MACE-MPA-0 (machine-learned potential) predicts that a (110)-oriented surface of V3Mo2Rh [P4/mmm] (8.6 Å slab) has a specific surface energy of 2.47 J/m^2.
BLYP gives a tin-on-indium substitution (next to 3 P and 1 Sb) in In3GaP2Sb2 [P3m1] (8.33% Sn-doped) (remark: doubtful: the moment doesn't fit the electron count, so bands are partly filled on this k-mesh) a computed HOMO-LUMO gap of 0.000 eV.